Calculated properties

r2SCAN predicts that the (0001) surface of Na4Ta3B8 (P-3m1) has a surface energy per unit area of 0.23 J/m2.
r2SCAN gives the (0001) surface of hexagonal Ac₅Si₃ (P6₃/mcm) (another cut) a surface energy per unit area of 0.74 J/m2.
r2SCAN gives the (100) surface of orthorhombic Ag₁₂Cu₄SbBr₁₅ (Fmm2) a surface energy per unit area of 0.01 J/m2.
r²SCAN+rVV10 gives the (201) surface of orthorhombic Tl₂WO₄ (P2₁2₁2₁) (remark: perhaps lowered by a distortion) a surface energy per unit area of 0.35 J/m2.